Calculated properties

crystal  symmetry  theory  ΔH_f [eV atom⁻¹]
SnAlCuSc  No. 47  SevenNet-l3i5 (machine-learned potential)  -0.34